Computed values

crystal & symmetry & case & experiment & method & formation energy [eV/atom] \\
\hline
Rb$_{3}$SbO$_{3}$ & #198 & - & - & r²SCAN & -1.64 \\
LiIrBeAl & #216 & - & - & r²SCAN & -0.55 \\
KTl$_{2}$InF$_{6}$ & #225 & - & - & HSE & -2.38 \\
YTiGe & P4/nmm & - & - & r²SCAN & -0.81 \\
ThCuPO & #129 & - & - & r²SCAN+rVV10 & -2.21 \\
TaVO$_{5}$ & #63 & - & - & r²SCAN+rVV10 & -2.70 \\
SrCaTi$_{2}$O$_{6}$ & #26 & - & - & r²SCAN & -3.44 \\
CdZr(BO3)2 & P312 & - & - & r²SCAN+rVV10 & -2.72 \\
La$_{2}$MgSi$_{2}$ & #127 & - & - & GGA-PBEsol & -0.68 \\
BaCaP & Pnma & - & - & DFT-LDA & -0.89 \\
CaPdAs2 & Cmcm & - & - & r²SCAN+rVV10 & -0.83 \\
Rb$_{3}$AgO & #221 & - & - & HSE & -0.48 \\
Ni2SbTe2 & P63/mmc & - & - & r²SCAN+rVV10 & -0.28 \\
CsAlGe2Te6 & #1 & - & - & GGA-PBE & -0.37 \\
K$_{3}$BN$_{2}$ & #166 & - & - & r²SCAN+rVV10 & -0.59 \\
InGaS$_{3}$ & #160 & - & - & r²SCAN+rVV10 & -0.78 \\
ZrBH & #166 & - & - & GGA-PBE & -0.79 \\
sodium metaborate (NaBO$_{2}$) & #36 & - & NaBO2 (trigonal, R-3c): formation enthalpy -976 kJ/mol (298 K) & r²SCAN+rVV10 & -2.41 \\
BaMgGe$_{4}$ & #191 & - & - & r²SCAN & -0.23 \\
KNaPdTe$_{2}$ & #36 & NM calculation & - & r²SCAN & -0.84 \\
YCo$_{2}$Al$_{2}$C & #123 & - & - & r²SCAN & -0.29 \\
KGa$_{2}$I$_{2}$Br$_{5}$ & #1 & - & - & r²SCAN+rVV10 & -1.06 \\
Tl$_{2}$TeCl$_{6}$ & #148 & - & - & r²SCAN+rVV10 & -1.03 \\
Ca$_{4}$InSb & #31 & - & - & r²SCAN & -0.76 \\
ReAgAl & #129 & - & - & GGA-PBE & -0.15 \\
Zr2RuRhSb2 & P-4m2 & - & - & r²SCAN & -0.90 \\
ScZr$_{2}$Ga$_{2}$ & #127 & - & - & r²SCAN & -0.62 \\
RbPSe$_{2}$F$_{2}$ & #15 & - & - & r²SCAN+rVV10 & -1.61 \\
Zn$_{2}$In(BO$_{3}$)Cl$_{2}$ & #155 & - & - & r²SCAN & -1.74 \\
CsNaTiSe$_{3}$ & #63 & - & - & r²SCAN+rVV10 & -1.42 \\
Ce$_{2}$SbON & #119 & - & - & r²SCAN & -2.23 \\
B1 yttrium bismuthide & - & - & formation enthalpy -0.954 eV/atom (NaCl type) & r²SCAN+rVV10 & -1.14 \\